Computed values

Pt2 Si3 V1 (Pmc2_1, No. 26), neutral platinum-on-vanadium antisite, 24-site supercell | DFT-LDA | average outward displacement of the defect's nearest neighbors 0.035 angstrom | maximum change in position of a host atom 0.201 angstrom
rhombohedral aluminum carbide (R-3m, No. 166), (11-20)-oriented surface, t_film = 6.7 Å | PET-OMAD-S+D3(BJ) (machine-learned potential) | surface energy σ 2.4 J/m2
h-ScN (P63/mmc) | DFT-LDA | formation enthalpy -2.4 eV/atom; vs experimental value: ScN (NaCl type, Fm-3m): formation enthalpy -297.9 kJ/mol (298 K)
ordered Ta0.5Nb0.5P (P-6m2, No. 187), (11-20)-oriented surface, t_film = 6.6 Å | DFT (PBEsol) | mean nearest-neighbour (NN) spacing 2.462 angstrom | z_max − z_min of the slab's atomic positions 4.999 angstrom | smallest interatomic separation 2.439 angstrom
ordered Ga0.6Al0.4Sb (R3m, No. 160), (11-20)-oriented surface, t_film = 6.6 Å | DFT (PBE) | CBM depth below vacuum 4.6 eV
ordered MoSe1.5Te0.5 (P3m1, No. 156), neutral hydrogen interstitial defect, 24-site supercell | PBE+D3(BJ) | maximum change in position of a host atom 0.041 angstrom
Co2 Fe3 Ni1 (Cmmm, No. 65), (100)-oriented surface, t_film = 5.7 Å | MEAM (force field) | surface energy σ 2.3 J/m2
cuprous oxide (Cu2O) (Pn-3m, No. 224), (111)-oriented surface, t_film = 7.3 Å | LDA+U | calculated min. direct gap 0.932 eV; vs experimental value: bulk Cu2O (Pn-3m): band gap 2.17 eV (0 K, direct)
potassium hexaiodorhenate (K2ReI6) (Fm-3m, No. 225) | AM05 | largest local magnetic moment (spin contribution) 2.302 μB
ordered Ba0.5Sr0.5Si2 (C222_1, No. 20), (110)-oriented surface, t_film = 13.3 Å | DFT (r2SCAN) | surface energy σ 0.9 J/m2
Janus SnSSe (P3m1, No. 156), 2D slab, 2-layer slab | revTPSS | average electron effective mass 0.33 m_0
ZrTi2 (P6/mmm), (10-10) surface, 8.1 Å film | EAM (force field) | surface energy σ 1.4 J/m2
zinc-blende InP (F-43m) | HSE06@PBE | calculated maximum gap around the Fermi energy 1.324 eV | calculated highest occupied to lowest unoccupied eigenvalue gap 1.324 eV; vs experimental value: band gap 1.34 eV (zincblende, 298 K, direct)
strontium nitride chloride (Sr2NCl) (R-3m, No. 166), carbon on the nitrogen site, 1-in-7 doping, with +1% equibiaxial strain parallel to (0001) | WC | total spin magnetic moment of the cell 1 μB | largest local magnetic moment (spin contribution) 0.585 μB
Hf4ZrCN4 (Cm), neutral Hf vacancy (site 2 of 4), 30-atom cell, from the pure elements | DFT (PBEsol) | defect formation energy 5.4 eV
ordered In0.5Ga0.5N (I-42d, No. 122), (110)-oriented surface, t_film = 5.1 Å | DFT (PBE) | surface energy σ 1.5 J/m2